Compound; Case; Functional; Remark; Result
the reaction IrCl(CO)3* → Ir(CO)3* + Cl* on Si-terminated IrSi(011) (axes b < a < c) precovered with 7.6 CH3 per nm²; 1.57 nm² cell; harmonic transition-state theory on optB88-vdW//rev-vdW-DF2; "the same calculation in rev-vdW-DF2 missed its lab check on clean surfaces' barriers; an adsorbed state may be short-lived; the saddle has no imaginary mode on a rigid slab; the surface itself rearranges; the layer rearranges into a higher form than its reference, and a lower one may exist; may be too fast, as any rise to the separated fragments isn't counted"; "log10 kf(200 °C) in s⁻¹ -5.9; log10 kf(300 °C) in s⁻¹ -3.4; log10 kf(400 °C) in s⁻¹ -1.7"
dissociation of adsorbed CH3CH2CH3 into CH3CH2CH2* and H* on Al-terminated Ni2Al3(10-11); -; harmonic transition-state theory on rev-vdW-DF2; this method missed its lab check on barriers; "log10 kf(200 °C) in s⁻¹ 1.6; log10 kf(300 °C) in s⁻¹ 3.4; log10 kf(400 °C) in s⁻¹ 4.6; log10 of the reverse rate coefficient in s⁻¹ per surface site at 300 °C, for unit coverages of the reacting species -0.3; log10 of the probability of reaction per surface impingement from the gas at 300 °C -8.9"
RuO(chd)* → Ru(chd)* + O* step on the (0001) facet of Ru; chd: 1,3-cyclohexadiene; harmonic transition-state theory on RPBE//rev-vdW-DF2; "an adsorbate's ring lies on the surface, and has nearly left its metal; the barrier may be far too high, as the path may not begin at the reactant's lowest pose"; "log10 kf(200 °C) in s⁻¹ 13.0; log10 kf(300 °C) in s⁻¹ 13.1; log10 kf(400 °C) in s⁻¹ 13.1"
reaction ScI* + H* → Sc* + HI* on Sc/Si-terminated ScSi(010) (axes c < a < b); -; harmonic transition-state theory on optB88-vdW//rev-vdW-DF2; "the same calculation in rev-vdW-DF2 missed its lab check on barriers; a lower minimum lies just before the saddle; the saddle is mainly another motion than the bond's breaking"; "log10 k_fwd (s⁻¹ per site, unit coverages) at 200 °C -17.0; log10 k_fwd (s⁻¹ per site, unit coverages) at 300 °C -11.7; log10 k_fwd (s⁻¹ per site, unit coverages) at 400 °C -7.9"